Simulation summary

Formula  Space group  System  Functional  Remark  Result
atomic H adsorbed on Al-terminated γ-TiAl(110) precovered with 4.4 Al(CH3) per nm²  -  1.37 nm² cell  rev-vdW-DF2  this method missed its lab check on clean surfaces  reaction energy of formation from gaseous H2 0.00 eV; adsorption energy relative to that on the clean surface (positive = destabilized) 0.57 eV
reaction H2O* → OH* + H* on Si-terminated IrSi(011) (axes b < a < c) precovered with 5.1 OH per nm²  -  A = 1.57 nm²  harmonic transition-state theory on RPBE//rev-vdW-DF2  the layer rearranges into a higher form than its reference, and a lower one may exist  log10 of the reverse reaction rate per site in s⁻¹ at unit coverages and 300 °C 5.7
TaF5 + GeH3 → TaF4 + GeH3F (abstraction, gas phase)  -  -  ωB97X-D3(BJ)  -  Ta–F interatomic distance for the bond that reacts in the first reactant 1.85 angstrom; Mayer bond order of the first reactant's reacting tantalum–fluorine bond 1.07; Hirshfeld charge of Ta in the first reactant 1.04 e
2H-tungsten diselenide  P63/mmc  complex formed by an oxygen dopant on a selenium site and a phosphorus dopant on a selenium site, 2H polytype, at the measured lattice, charge 0, C1 symmetry, local vibrational mode: the 2nd highest of 7  r2SCAN meta-GGA  -  change in harmonic vibrational frequency upon ¹⁸O labeling of the ¹⁶O atom of the defect -27.0 cm-1
SiO2/Si(001) at 1.5% biaxial tensile strain  -  O atom (bonded to 2 Si at 1.63 to 1.70 Å with an angle of 148°; 2.2 Å from the defect's centre; 1.8 Å into the Si from the interface) at a Si vacancy (charge 0; 2.1 Å into the Si from the interface) in a stack  r2SCAN ΔSCF on HSE06 geometries  atoms' shifts narrowly missed their lab check; one small model of the interface; atoms move off their sites  O 1s chemical shift relative to the same atom in the absence of the defect -0.56 eV
six-coordinate site of α-AlF3(01-12)  -  reaction Al* + 3 F* + 3 CF3COOH(g) → Al vacancy + Al(CF3COO)3(g) + 3 HF(g) at a top Al atom (originally bonded to 6 F), cell area 1.92 nm²  ωB97M-V//r2SCAN+rVV10  r2SCAN+rVV10 missed its lab check on which materials etch  ΔE_overall per atom removed 5.48 eV
otherwise H-covered diamond(110)  -  reaction C2H4(g) → C2H4* (addition to dangling bonds; one C atom bonds to each site) at two top atoms that face each other across a trough (bare C and bare C), 1.07 nm² cell  ωB97M-V//r2SCAN+rVV10  r2SCAN+rVV10 missed its lab check on barriers  activation barrier from the adsorbed state 0.48 eV; ETS − E(separated reactants) 0.26 eV; backward reaction barrier 4.40 eV; maximum uphill energy along the reaction pathway, from any state to any later one 0.48 eV
beta-silicon nitride  P63/m  complex formed by a carbon dopant on a silicon site and a carbon dopant on a silicon site, net magnetization 1 μB (q = -1), 0 μB (q = -2), metastable geometry for q = -1  HSE06 hybrid DFT  one charge is never the lowest (negative U); the carrier changes its orbital on the way; such barriers missed their lab check, and real ones can be far lower  Marcus-theory energy barrier to hole capture, initial charge -2 0.12 eV